Computed values

a-HfO$_2$ between two TiN(001) contacts (5.2 extra O/nm²), N atom (bonded to 5 Ti at 2.12 to 2.18 Å and 1 La at 2.98 Å; bonded to the added La; in the electrode's outer plane) at La on Hf's site (2.9 Å into the amorphous HfO2 from the electrode's outer plane) in a stack / PBEsol ΔSCF on r2SCAN geometries (remark: atoms' shifts narrowly missed their lab check; one small model of the interface; the stack has a lower, rebuilt form; includes a wider rearrangement of the stack; atoms move off their sites) / N 1s binding energy shift with respect to the same atom without the defect -0.06 eV / initial-state N 1s binding energy shift relative to the same atom in the defect-free structure -0.08 eV / final-state term of ΔE$_B$(N 1s) relative to the same atom in the defect-free model 0.02 eV
gaseous Pd(allyl)H⁻, doublet, anion of: (allyl)hydridopalladium / ωB97X-D3(BJ) / smallest palladium–carbon internuclear separation (central atom to ligand) 2.151 Å / maximum Pd–C distance (central atom to ligand) 2.311 Å / r(Pd-H) (center to ligand) 1.658 Å / H-Pd-allyl angle 149 degrees
InGaZnO$_4$ in the amorphous state, O atom (bonded to 1 In, 1 Ga and 2 Zn; 3.04 Å from the defect) at an O vacancy holding one H (charge +1; as H on metal; the missing O was bonded to 2 Ga and 1 Zn; nearest metals Ga at 1.9 Å, Zn at 2.4 Å, Ga at 2.9 Å, Ga at 3.0 Å and In at 3.5 Å) / LAK on r2SCAN geometries (remark: such values missed their lab check; a learned potential made the glass) / NQCC C_Q for ¹⁷O 2.11 MHz
cubic CTa in Fm$\bar{3}$m, dissolved Ru, element-rich limits at μ$_i$ = μ$_i$(pure element) or where a vacancy formation energy reaches zero, other compounds neglected / RPBE on r2SCAN geometries (remark: not checked against measurements) / equilibrium E$_a$ for interstitial diffusion from the ground-state site, Ta-rich 7.58 eV / equilibrium E$_a$ for interstitial diffusion from the ground-state site, C-rich 7.99 eV
SiO$_2$ in the amorphous state, reaction Si-O + H2O → Si-OH + H-O of one molecule with one Si-O bond, at one Si–O–Si linkage of 157°, 1.65 Å breaking bond selected for a low-energy final state, target Si bonded to 4 O, leaving O to 2 Si / rev-vdW-DF2 on r2SCAN+rVV10 geometries (remark: not checked against measurements; a learned potential made the glass) / energy of the molecular precursor state relative to the gas-phase molecule plus the empty glass 0.08 eV
two H sitting in one O vacancy of amorphous In-Ga-Zn oxide having In:Ga:Zn = 1:1:2, site mean / DD-PBE0 + transition-state theory with r2SCAN prefactors (remark: a learned potential made the glass; not checked against measurements; in r2SCAN it would probably ionise first at some sites) / common logarithm of the lowest-barrier rate per second for one of two metal-bound H moving to form a hydroxyl, the other H staying on metal, q = 0, 100 °C -1.2 / common logarithm of the lowest-barrier rate per second for one of two metal-bound H moving to form a hydroxyl, the other H staying on metal, q = 0, 250 °C 2.9 / common logarithm of the lowest-barrier rate per second for one of two metal-bound H moving to form a hydroxyl, the other H staying on metal, q = 0, 400 °C 5.2
orthorhombic CaGa in Cmcm, r2SCAN cell and atomic positions, with b > c > a / r2SCAN with spin–orbit coupling + Boltzmann transport with a constant mean free path (remark: the same calculation in r2SCAN missed its lab check; the lattice has imaginary phonons at 295 K in one or more functionals; so anisotropic that a polycrystal's value can lie far from the mean) / ordinary low-field Hall coefficient R$_H$ for B ∥ a at 295 K (negative for electrons) 16.5 ×10⁻¹⁰ m³/C / ordinary Hall coefficient R$_0$ at 295 K in a weak field parallel to b (negative for electron-like carriers) -1.03 ×10⁻¹⁰ m³/C / initial slope dρ_H/dB of the ordinary Hall resistivity at 295 K for B ∥ c (negative if electron-like) -1.37 ×10⁻¹⁰ m³/C / ordinary R$_H$ at 295 K (low-field limit, directional average, negative if electron-like) 4.70 ×10⁻¹⁰ m³/C
NiSi$_2$(553) surface, fluorite-type, no reconstruction, stoichiometric stepped surface with (111) terraces ending in a full Si-Ni-Si layer, edge termination ranked most stable by PBEsol at the midpoint of the chemical potential range, minimum coordination number 6 (on Ni) / GGA-PBEsol (remark: not checked against measurements) / surface formation energy 1.31 J/m2